Simulation summary

According to DFT-PBEsol, a neutral Zn vacancy in Zn2SSe in P-4m2 (under -0.8% of biaxial strain in the (001) plane, 32-atom cell) (remark: doubtful: the moment doesn't fit the electron count, so bands are partly filled on this k-mesh) has a net magnetic moment of the simulation cell (spin only) of 0.759 Bohr magnetons and a largest atomic spin magnetic moment of 0.124 Bohr magnetons.

According to GFN1-xTB (tight binding), ordered AlAs0.5P0.5 in No. 26 has a mean atomic volume of 21.4 Å^3/atom.

According to DFT-r2SCAN, a (10-10)-oriented surface of AuPt in No. 166 (6.5 Å film) has a WF of 5.56 eV.

According to DFT-r2SCAN, a neutral niobium vacancy in ferroelectric NbLiO3 (40-atom cell) has a net magnetic moment of the simulation cell (spin only) of 5 Bohr magnetons and a largest atomic spin magnetic moment of 0.875 Bohr magnetons.